compound  symmetry  system  theory  result
Zr2GeN4  P21/m, #11  -  r2SCAN meta-GGA  theoretical density 5.79 g cm⁻³; decomposition energy (negative if stable) 8 meV atom⁻¹; atomisation energy per atom 6.17 eV per atom
Zr5Bi2As  Pnma  no spin  r2SCAN+rVV10  theoretical density 8.88 g cm⁻³; atomisation energy per atom 5.48 eV per atom; electronic DOS g(E_F) 0.702 per eV per atom